[MS0] BaPt₄Si₄(001) [#87], slab thickness = 6.9 Å: work function = 4.09 eV
[r²SCAN] Pt2Sn5, (10-11) film, about 8 Å thick, with Pb for the outermost Sn: work function = 3.99 eV
[r2SCAN+SOC] TaPt₂Pd(001) [#59], slab thickness = 14.5 Å: work function = 5.14 eV
[HISS] PdNiAu6 [I4/mmm], (100) surface, 4.0 Å film: work function = 5.16 eV
[HSE06] AuAg(001) [#51], slab thickness = 10.0 Å (remark: doubtful): work function = 4.88 eV
[HSE06] RuCo₂Al, (110) surface slab, around 8 Å in thickness (remark: doubtful): work function = 4.88 eV
[HSE06] ThPt₂(001) [#139], slab thickness = 14.3 Å (remark: doubtful): work function = 3.68 eV
[r2SCAN+D3(BJ)] Zr₃NbC₂N₂(112̄0) [#187], slab thickness = 6.3 Å: work function = 3.54 eV